Computed values

Compound	Symmetry	System	Method	Remark	Lowest-lying phonon scattering resonance frequency, phase-shift derived, sharp or broad [THz]
bixbyite indium sesquioxide	-	P replacing O (P_O), q = +5, P displaced from the lattice site on relaxation, similar to a vacancy–interstitial complex	r2SCAN + T-matrix	not checked against measurements; the defect's scattering is probably a little low; a charged defect's resonance can depend on the cell's size; rough, as an atom is too loosely held to be harmonic	0.79
wurtzite aluminium nitride	P6₃mc, #186	Zr replacing Al (Zr_Al), net charge: -1, number of unpaired electrons: 2	PBEsol (partly with r2SCAN force constants) + T-matrix	not checked against measurements; the defect's scattering is probably a little low; a charged defect's resonance can depend on the cell's size; leaves out scattering by the defect's spin or reorientation; from a small supercell, whose images affect the defect strongly	4.0
B3 aluminium antimonide	-	Si replacing Sb (Si_Sb), q = -1	r2SCAN + T-matrix	not checked against measurements; the defect's scattering is probably a little low; a charged defect's resonance can depend on the cell's size	3.1
diamond cubic Si	Fd-3m	Pb on Si's site, neutral	PBEsol (partly with r2SCAN force constants) + T-matrix	not checked against measurements	1.8
ZnInGaO4	R3m	Gd on In's site, ordered model, neutral	r2SCAN + T-matrix	not checked against measurements; the real, disordered material conducts heat much less well	2.1
zinc-blende boron nitride	-	Ti replacing B (Ti_B), q = +1	HSE06 (partly with r2SCAN force constants) + T-matrix	not checked against measurements; the defect's scattering is probably a little low; a charged defect's resonance can depend on the cell's size; from a small supercell, whose images affect the defect strongly	6.7
rock-salt magnesium monoxide	-	B interstitial (Bᵢ), q = +3	HSE06 (partly with r2SCAN force constants) + T-matrix	not checked against measurements; the defect's scattering is probably a little low; a charged defect's resonance can depend on the cell's size	4.8
3C-carborundum	F4̄3m, #216	Mg interstitial (Mgᵢ), q = +2	r2SCAN + T-matrix	not checked against measurements; the defect's scattering is probably a little low; a charged defect's resonance can depend on the cell's size	12